Computed values

At the DFT (r2SCAN) level, TiO2(B) shows an energy relative to the anatase structure of 4.47 meV/atom.